Simulation summary

* Si₀.₅Ge₀.₅(100) slab with one Si-bound OH and one Ge-bound H per dimer, alternating between the two sides of the row, surface O atom (bonded to H, and to Si of the adsorbate; accepting an H bond from O; 1.4 Å above the adsorbate-free surface's top heavy atom) beside reacted Si2H6 (split into SiH3 (on Si) and H4OSi (with OH from the slab, with no bond to the surface)), adsorbate coverage of 0.82 per nm²: r2SCAN ΔSCF on r2SCAN+rVV10 geometries (remark: its lab check passed, but had no case like this; one random arrangement of the alloy; other products may be lower) binding energy E_b of the oxygen 1s level with respect to the vacuum level of the surface without adsorbates (calibrated to one measured line) 537.40 eV
* zinc-blende GaP (space group F-43m), Ta on Ga's site, charge 0, spin 1, about Td symmetry, nucleus: Ga with 4 P at 2.35 to 2.37 Å, 3.89 Å from the atom with the most spin, mean of 12 alike: HSE06 hybrid DFT (remark: the isotropic part lacks core polarization) principal value of A(⁶⁹Ga) closest to zero 80.5 MHz, intermediate-magnitude principal value of the ⁶⁹Ga hyperfine tensor 80.6 MHz, largest-magnitude principal value of the ⁶⁹Ga hyperfine tensor 89.1 MHz
* gaseous As(OMe)2, name: dimethoxoarsenic: binary-encounter-Bethe (BEB) theory on G0W0 levels//ωB97X-D3(BJ) (remark: not checked against measurements) electron kinetic energy at the ionisation cross-section peak (E_peak) 77 eV
* α-Al₂O₃(0001) (hydroxylated, bridging OH: 15.3 nm⁻²), band of the Ru-C stretch of CH bonded to two C and Ru (mixed with the skeletal bend at CH bonded to two C and Ru; the higher in wavenumber of 2 such; one mode per cell) at the reacting site after the step Ru(chd)(CO)3 → Ru(chd)(CO)2* + CO (chd = 1,3-cyclohexadiene), 1.4 nm² per periodic cell: rev-vdW-DF2 (remark: the product may have lower forms) bond length averaged over the stretching bonds 2.142 Å
* loss of the cyclic C(CH₂CH₂)CHCHCHCH ligand from adsorbed Ir(cyclo-C(CH₂CH₂)CHCHCHCH) to the Ir(100) surface, leaving Ir*: RPBE//rev-vdW-DF2 (remark: this method puts whole depositions too far uphill; an adsorbate's ring lies on the surface, and has nearly left its metal) reaction energy with each species adsorbed separately 0.09 eV
* the reaction Rh(acac)(cod)* + O* → Rh(cyclo[CH2CH2CHCHCH2CHCHCH])(acac)* + OH* on Rh(111) precovered with 7.6 O per nm², 1.57 nm² cell, acac: acetylacetonate, cod: 1,5-cyclooctadiene: r2SCAN+rVV10//rev-vdW-DF2 (remark: the same calculation in rev-vdW-DF2 missed its lab check on clean surfaces' barriers; the layer has a lower arrangement that the search missed; the layer rearranges into a higher form than its reference, and a lower one may exist; the search may have missed a lower arrangement of the layer; the slab's lower magnetic state isn't used; the clean surface's cell may differ in width; it binds differently on the clean surface) transition-state energy relative to that on the clean surface, both referenced to the gas phase 2.15 eV
* reaction Si2H6* → 2 SiH3* on Ru/Si-terminated CsCl-type RuSi(110) precovered with 3.1 PF3 per nm², slab cell with a surface area of 0.97 nm²: optB88-vdW//rev-vdW-DF2 (remark: the same calculation in rev-vdW-DF2 missed its lab check on clean surfaces' barriers; an adsorbate has partly split; it may split as it lands; the barrier may be too low, as DFT didn't follow the whole path) E_TS − E_IS, with the adsorbed reactant as initial state 0.95 eV
* bixbyite indium sesquioxide (space group Ia3̄), N_O defect, μ_tot(q = +2) = 1 μB, μ_tot(q = +1) = 0 μB: HSE06 hybrid DFT (remark: one charge is never the lowest (negative U); the host also self-traps holes; such energies were too low in their lab check) E_em for hole capture at q = +1 (vertical, if radiative) 0.33 eV
* gaseous Te(NEt2)(OH), name: (diethylamido)(hydroxo)tellurium: G0W0@ωB97X-D3(BJ)//ωB97X-D3(BJ) (remark: not checked against measurements) binding energy of occupied level 14 counted down from the HOMO, degenerate levels counted once 16.2 eV, binding energy of occupied level 15 counted down from the HOMO, degenerate levels counted once 18.4 eV, binding energy of occupied level 16 counted down from the HOMO, degenerate levels counted once 20.6 eV, binding energy of occupied level 17 counted down from the HOMO, degenerate levels counted once 20.6 eV, binding energy of occupied level 18 counted down from the HOMO, degenerate levels counted once 23.1 eV, binding energy of occupied level 19 counted down from the HOMO, degenerate levels counted once 24.4 eV
* polar o-HfO₂ co-doped on the cation sublattice with Sc (12.5%) and Mo (6.25%), stress-free, one SQS (Hf₂₆Sc₄Mo₂O₆₄), homogeneous switching, polar layers become spacers and spacers become polar: HSE06 on r2SCAN+rVV10 geometries (remark: not checked against measurements; may be too low, as this method's own top may lie elsewhere; another path to the same state is lower) polarization reversal barrier 13.6 meV per formula unit
* interstitial Zr in amorphous TiB₂, relaxed from the largest voids, site-averaged: r2SCAN meta-GGA (remark: this method missed its lab check; a learned potential made the glass; single hops understate the barrier to diffusion) smallest single-jump activation barrier 3.27 eV
* amorphous In-Ga mixed oxide with a molar In-to-Ga ratio of 2:1, Ga atom (bonded to 4 O at 1.83 to 1.89 Å) (the higher in coupling of 2 such), defect-free quenched configuration #3: LAK on r2SCAN geometries (remark: such values missed their lab check; a learned potential made the glass) C_Q(⁷¹Ga) 16.2 MHz